Si(100)-(2×1), with one OH and one H on each dimer, and every OH on the same side of the row versus amorphous HfO2 with 6.7 OH per nm², initial uptake of MoO2Cl2 after the inhibitor (dimethylamino)trimethylsilane (100 Pa; a layer with a one-molecule gap in each cell wherever it stays), precursor at 10 Pa by transition-state theory on optB88-vdW//r2SCAN+rVV10 (no better than guessing on published processes) (remark: r2SCAN+rVV10 missed its lab check on sticking probabilities; first steps on ideal surfaces, not a film's selectivity; one patch of a glass that a learned potential made; this approach missed its lab check on selectivity; uptake on hydroxylated Si is rough) → log10 of the uptake rate on hydroxylated Si over that on HfO2 (250 °C) -4.7